First-principles data

RbInO2 (space group No. 166); CAM-B3LYP; calculated bandgap energy 6.61 eV